First-principles data

With ωB97M-V//r2SCAN+rVV10, we obtain for Sn(NEtMe)4 adsorbed on α-cristobalite SiO2(101) with 4.9 single silanols per nm² (coverage 0.61 per nm², intact) (remark: the same calculation in r2SCAN+rVV10 missed its lab check) an adsorption energy, negative when adsorption is favourable of -1.44 eV. With HSE06-D3//r2SCAN+rVV10, we obtain for GeH$_{4}$ adsorbed on H-terminated Si(110), with one H on each top Si atom (coverage 0.80 × 10¹⁴ cm⁻², molecular state) (remark: not checked against measurements) an adsorption energy, negative when adsorption is favourable of -0.22 eV.